Formula, Space group, Theory, Remark, ΔH_mix relative to Mo2P3 (C2/m) and Mo2As3 (C2/m) [meV atom⁻¹]
Mo2AsP2, Cm, LDA, doubtful: it includes the strain energy of another functional's geometry, 8.908
monoclinic Mo2As2P, Cm, r2SCAN-L, doubtful: it includes the strain energy of another functional's geometry, 7.127